cubic TaNbW2 [F-43m], under 6 GPa | PBE (remark: without LO-TO splitting) | highest-frequency Γ mode without LO–TO splitting: 240 1/cm